{"compound": "ZnMgTe2", "space_group": "Pmn2_1, no. 31", "method": "PET-OMat-S (machine-learned potential)", "atomic volume [A^3/atom]": 32.0}
{"compound": "MgBaC4", "space_group": "Cmmm, no. 65", "method": "r2SCAN", "atomic volume [A^3/atom]": 19.7}
{"compound": "Cu2LaMgP2", "space_group": "P-3m1, no. 164", "method": "vdW-DF-C09", "atomic volume [A^3/atom]": 17.2}
{"compound": "Cu2Hf", "space_group": "P6/mmm, no. 191", "method": "r2SCAN", "atomic volume [A^3/atom]": 14.8}
{"compound": "Mg2B", "space_group": "R-3m", "method": "PBEsol", "atomic volume [A^3/atom]": 15.7}
{"compound": "Pb4SSe2Te", "space_group": "P4/mmm, no. 123", "method": "revTPSS", "atomic volume [A^3/atom]": 29.7}
{"compound": "In4PAsN2", "space_group": "P-42m", "method": "r2SCAN", "atomic volume [A^3/atom]": 20.8}
{"compound": "AlGe2Sb", "space_group": "I-42d", "system": "+0.8% biaxial strain in the (001) plane", "method": "MS1", "atomic volume [A^3/atom]": 26.8}